non-crystalline In-Ga oxide of metal composition In:Ga = 1:1, O atom (bonded to 3 In and 1 Ga; 2.77 Å from the defect) at interstitial H (charge -1; as a hydroxyl; nearest metals Ga at 2.4 Å, In at 2.7 Å, In at 2.8 Å, Ga at 3.0 Å and Ga at 3.1 Å) by DFT-r2SCAN (remark: not checked against measurements; a learned potential made the glass; it may ionize in a larger cell; metals trap two of the electrons, and in HSE06 such forms are almost never as stable as charge +1; without the cell's charged background, about 0.2 eV higher per unit of positive charge; with the core hole its sign may differ) → initial-state O 1s binding energy relative to the average for oxygen in the defect-free film -0.23 eV, O 1s binding energy shift in the initial-state approximation, relative to the same atom without the defect -0.03 eV
Pt(s) formation from PtF6(g) and 3 CH3CH2OH(g) with 3 CH3CHO(g) and 6 HF(g) as by-products by rev-vdW-DF2 (remark: this method missed its lab check, putting depositions too far uphill) → electronic reaction energy ΔEr -5.93 eV, ΔG_rxn (200 °C, each gas at 1 bar) -9.79 eV, ΔG_rxn (300 °C, each gas at 1 bar) -10.50 eV, ΔG_rxn (400 °C, each gas at 1 bar) -11.22 eV
ruthenium oxide (RuO2) in No. 136, Cl trapped at a vacancy of Ru, nearest neighbors of Cl: 1 O by r2SCAN+rVV10 on rescaled r2SCAN geometries (remark: not checked against measurements; run without spin, though r2SCAN would give the crystal moments) → binding energy of interstitial chlorine to the vacancy excluding ZPE (positive for attraction) 3.38 eV, Eb(Cl–vacancy) for interstitial Cl (positive = bound, incl. r²SCAN ZPE) 3.39 eV
Sc_Ni substitutional defect 0.7 Å beneath the Ni-terminated (100) surface of δ-Ni2Si, b < a < c setting, Sc relaxes off-site by rev-vdW-DF2 (remark: run without spin, though it may be magnetic) → height of the scandium atom over the uppermost atoms of the pristine surface 0.49 Å, off-site displacement of Sc 1.17 Å, Sc–Ni NN distance 2.54 Å, Sc–Si NN distance 2.61 Å, QTAIM charge of Sc 1.33 e, maximum host-atom displacement 0.25 Å
bilayer of a-HfO2 on top of a-In3GaZn2O8, In atom (bonded to 5 O at 2.05 to 2.32 Å and 1 H at 2.13 Å; bonded to the added H; 3.3 Å into the amorphous In3GaZn2O8 from the interface) at an O vacancy with added 2 H (charge +2; 1.3 Å into the amorphous In3GaZn2O8 from the interface) in a stack by HSE06 ΔSCF (remark: atoms' shifts narrowly missed their lab check; one small model of the interface) → In 3d binding energy shift relative to the average inside the defect-free amorphous In3GaZn2O8 0.54 eV
hydroxylated α-Al2O3(0001) slab carrying 15.3 bridging OH groups per square nanometer of surface, C atom (in C4H13AlNO; bonded to 3 H and N; one of 2 alike) of the adsorbed product of the step O-AlH2(NEtMe2)* + H2O → O-AlH(OH)(NEtMe2)* + H2 (earlier: AlH3(NEtMe2) binds at O-H and loses H as H2), adsorbate coverage of 0.73 per nm² by HSE06 ΔSCF on r2SCAN+rVV10 geometries (remark: not checked against measurements; the product may have lower forms) → core-level C 1s binding-energy shift (relative to C bonded to 3 H and N in gaseous AlH3(NEtMe2)) -2.20 eV
a-Ga2O3, Ga atom (with a share of the trapped electrons; neighbours O at 1.87, 1.87 and 1.92 Å; nearest metal Ga at 2.33 Å; 2.49 Å from the defect) at interstitial H (charge -1; as a hydroxyl; nearest metals Ga at 2.5 Å, Ga at 2.5 Å, Ga at 2.8 Å, Ga at 2.9 Å and Ga at 3.1 Å) by DFT-r2SCAN (remark: not checked against measurements; a learned potential made the glass; metals trap two of the electrons; without the cell's charged background, about 0.2 eV higher per unit of positive charge; with the core hole its sign may differ) → initial-state Ga 1s binding energy relative to the average for gallium in the defect-free film -0.34 eV, Ga 1s binding energy shift in the initial-state approximation, relative to the same atom without the defect -0.51 eV
cadmium selenide (CdSe) in No. 186, wurtzite phase, under uniaxial tensile stress in the [0001] direction by RPBE → true stress σ at a tensile strain of 13.8% 5.28 GPa, true stress σ at a tensile strain of 15% 4.94 GPa
aluminum nitride (AlN), Ti_Al-Zr_Al associate, lowest-energy structure taken separately for each charge by DD-r2SCAN (remark: not checked against measurements) → ε(1+/0) − Ev 4.64 eV, dε(+1/0)/dP, referenced to the VBM 6 meV/GPa, pressure coefficient of the energy separation from the (+1/0) level up to the CBM 38 meV/GPa
post-reaction complex for the gas-phase ligand metathesis BBr2CH2CH3 + Zn(C2H5)2 → BBr(CH2CH3)2 + Zn(C2H5)Br, singlet spin state by ωB97X-D3(BJ) → Zn-Br internuclear distance for the bond formed in going from reactants to products 2.43 Å, Mayer bond order of the Zn–Br bond formed in the reaction 0.64
bare Ru(0001), one impact of a neutral 25 eV Ar atom, incident along the normal, on a line that passes 0.77 Å from Ru at the top and 1.30 Å from Ru 2.0 Å below the top, slab at 0 K, at the moment of the greatest force on the projectile by r2SCAN molecular dynamics (remark: one trajectory, not a mean) → total force on the impinging particle 55.1 eV/Å, d(projectile–nearest Ru) 1.54 Å, depth of the incident particle beneath the highest host atom (negative when above) -1.22 Å, projectile's kinetic energy 6.86 eV
MoF6 adsorbed on Mo(321) precovered with 5.4 Si per nm², 1.11 nm² cell by rev-vdW-DF2 (remark: this method missed its lab check on clean surfaces) → binding energy to the surface (negative if bound) -2.01 eV
short-circuited VN(111)/Al0.86Sc0.14N(0001)/VN(111) capacitor with a wurtzite film and V-terminated electrodes, thickness 8 cation layers, zigzag-chain ordering of the minority cation, B1-VN strained to the film's in-plane lattice, single domain, abrupt interfaces, P pointing from the first layer to the last by r2SCAN+rVV10 (remark: not checked against measurements) → N(EF) in cation plane 1 0.023 per eV per cation, N(EF) in cation plane 2 0.0019 per eV per cation, N(EF) in cation plane 3 0.00020 per eV per cation, N(EF) in cation plane 4 2.7e-05 per eV per cation, N(EF) in cation plane 5 7.2e-05 per eV per cation, N(EF) in cation plane 6 0.00057 per eV per cation
amorphous Ga-Zn oxide (Ga:Zn = 1:1), O atom (neighbours Zn at 1.90 Å (which has 4 O), Zn at 1.91 Å (4 O), Zn at 1.93 Å (4 O)), defect-free, quenched sample 6, 1 eV broadening, energy scale calibrated to ZnO's measured peak by r2SCAN with half a core hole (remark: such values missed their lab check; a learned potential made the glass) → oxygen K-edge absorption peak energy (5th of 5 peaks) 545.8 eV
non-crystalline Ga-Zn oxide of metal composition Ga:Zn = 1:5, mean spectrum of 8 random O atoms, quenched, defect-free, sample ID 2, 1 eV broadening applied, energy calibrant: measured ZnO peak by r2SCAN with a full core hole (remark: not checked against measurements; a learned potential made the glass) → O K-edge XAS peak cross-section (1st of 2 peaks) 0.99 Mb, O K-edge XANES peak height (absolute cross section, 2nd of 2 peaks) 0.88 Mb
hydroxylated MgO(111), with 13.1 bridging OH per nm², band of the Hf-O stretch of O bonded to Hf and three Mg (mixed with the Mg-O stretch of O bonded to Hf and three Mg; skeletal bend at Mg bonded to six O; one mode per cell) at the reacting site after the step O-H* + HfCl4 → O-HfCl3* + HCl, 0.9 nm² cell by r2SCAN+rVV10 (remark: such values missed their lab check in r2SCAN+rVV10; the product may have lower forms) → harmonic vibrational wavenumber ν̃ 712 cm-1